First-principles data

With LDA, we obtain for a 2D sheet of InGaTe2 a computed minimum direct band gap of 1.203 eV. Calculations on a sheet of GeSc2Se2Te2 with rev-vdW-DF2 yield an a of 3.964 angstrom, an average nearest-neighbor distance ⟨dNN⟩ of 2.720 angstrom and a thickness t measured between outermost atomic centres of 10.85 angstrom. With PET-OMAD-S (machine-learned potential), we obtain for HfZrTi2Si2Ge2 (space group Pm) (superlattice with a 1 + 1 repeat) a formation energy of -0.82 eV/atom. With HSE06@PBE, we obtain for a 2D sheet of InS (parallel bilayer, S-on-In stacking) a computed electronic band gap of 2.09 eV. Calculations on HfZrVN3 (space group P3m1) with PET-OMat-S (machine-learned potential) yield a formation energy of -1.52 eV/atom. With PBE, we obtain for Sn2Si3Ge3 (space group P21) (2 + 2 superlattice) a mean Ge–neighbor distance (4 nearest neighbors) of 2.547 angstrom and a mean Si–neighbor distance (4 nearest neighbors) of 2.474 angstrom. Calculations on Sn4S4SeTe3 (space group Cm) with r2SCAN (remark: doubtful: it includes the strain energy of another functional's geometry) yield a formation energy of -0.33 eV/atom. With EAM (force field), we obtain for CoPtNi2Cu2 (space group P3m1) (superlattice with a 1 + 1 repeat) a VRH shear modulus G of 57.45 GPa, a Young's modulus E in the Hill approximation of 153.4 GPa, a stiffness matrix element C11 of 254.0 GPa, a stiffness matrix element C12 of 119.8 GPa, a stiffness matrix element C13 of 95.17 GPa and a stiffness matrix element C33 of 265.5 GPa.